rhombohedral Cs₂ThU₃O₁₂ (R-3m) was studied in DFT-r2SCAN, where its per-atom electron population of the occupied Cs(5p) states equals 6.0, its DOS-weighted average of E − E_VBM over occupied Cs 5p states equals -6.87 eV, its per-atom electron population of the occupied Th(6d) states equals 1.3, its DOS-weighted average of E − E_VBM over occupied Th 6d states equals -2.68 eV, its per-atom electron population of the occupied Th(5f) states equals 0.6 and its DOS-weighted average of E − E_VBM over occupied Th 5f states equals -1.56 eV.
orthorhombic Cu₃O₄ (Ibam) was studied in DFT-r2SCAN, where its per-atom electron population of the occupied Cu(3d) states equals 9.1, its occupied Cu 3d band center relative to the Fermi level equals -3.29 eV, its per-atom electron population of the occupied O(2p) states equals 5.0 and its occupied O 2p band center relative to the Fermi level equals -3.99 eV.
Sr5Bi2O2 (P4/mmm) was studied in r²SCAN+rVV10, where its per-atom electron population of the occupied Bi(6s) states equals 1.8, its DOS-weighted average of E − E_VBM over occupied Bi 6s states equals -9.75 eV, its per-atom electron population of the occupied Bi(6p) states equals 4.9, its DOS-weighted average of E − E_VBM over occupied Bi 6p states equals -1.18 eV, its per-atom electron population of the occupied O(2p) states equals 5.4 and its DOS-weighted average of E − E_VBM over occupied O 2p states equals -2.78 eV.
orthorhombic Y₂Ga (Pmmn) was studied in DFT-r2SCAN, where its per-atom electron population of the occupied Y(4d) states equals 2.0, its occupied Y 4d band center relative to the Fermi level equals -1.45 eV, its per-atom electron population of the occupied Ga(4s) states equals 1.2, its occupied Ga 4s band center relative to the Fermi level equals -6.16 eV, its per-atom electron population of the occupied Ga(4p) states equals 2.5 and its occupied Ga 4p band center relative to the Fermi level equals -1.63 eV.
hexagonal Sc₆NbTe₂ (P-62m) was studied in DFT-r2SCAN, where its per-atom electron population of the occupied Sc(3d) states equals 1.9, its occupied Sc 3d band center relative to the Fermi level equals -1.48 eV, its per-atom electron population of the occupied Nb(4d) states equals 4.7, its occupied Nb 4d band center relative to the Fermi level equals -1.40 eV, its per-atom electron population of the occupied Te(5s) states equals 1.7 and its occupied Te 5s band center relative to the Fermi level equals -12.93 eV.
Within r²SCAN+rVV10, C3H3O2N4I (P-1) is found to have a per-atom electron population of the occupied C(2p) states of 2.6, a DOS-weighted average of E − E_VBM over occupied C 2p states of -5.19 eV, a per-atom electron population of the occupied H(1s) states of 0.6, a DOS-weighted average of E − E_VBM over occupied H 1s states of -5.26 eV, a per-atom electron population of the occupied O(2p) states of 4.4 and a DOS-weighted average of E − E_VBM over occupied O 2p states of -3.56 eV.
monoclinic Hf₃Cu₂Zn₄ (C2/m) was studied in DFT-r2SCAN, where its per-atom electron population of the occupied Hf(5d) states equals 3.5, its occupied Hf 5d band center relative to the Fermi level equals -2.18 eV, its per-atom electron population of the occupied Cu(3d) states equals 9.7, its occupied Cu 3d band center relative to the Fermi level equals -3.38 eV, its per-atom electron population of the occupied Zn(3d) states equals 9.9 and its occupied Zn 3d band center relative to the Fermi level equals -7.39 eV.
Within r²SCAN+rVV10, olivine-type Ca₂SiSe₄ is found to have a per-atom electron population of the occupied Si(3p) states of 2.3, a per-atom electron population of the occupied Se(4p) states of 5.0 and a DOS-weighted average of E − E_VBM over occupied Se 4p states of -1.59 eV.